Simulation summary

| compound | case | method | remark | mean phonon-defect scattering rate from the mass change alone (2 THz) [ns⁻¹] | mean phonon-defect scattering rate from the mass change alone (3 THz) [ns⁻¹] | mean phonon-defect scattering rate from the mass change alone (4 THz) [ns⁻¹] | mean phonon-defect scattering rate from the mass change alone (6 THz) [ns⁻¹] | mean phonon-defect scattering rate from the mass change alone (8 THz) [ns⁻¹] | mean phonon-defect scattering rate from the mass change alone (12 THz) [ns⁻¹] |
|---|---|---|---|---|---|---|---|---|---|
| 4H-SiC | nickel-for-carbon substitution, 4H polytype, Ni displaced from the quasi-cubic C site into a vacancy-interstitial-like configuration, q = +2, defect density 1e20 cm^-3, without phonon-carrier scattering | HSE06 (partly with r²SCAN force constants) + T-matrix and Boltzmann transport | the same calculation in r2SCAN missed its lab check on dopants that give free carriers; from a small supercell, whose images affect the defect strongly | 0.22 | 1.3 | 5.6 | 76 | 120 | 52 |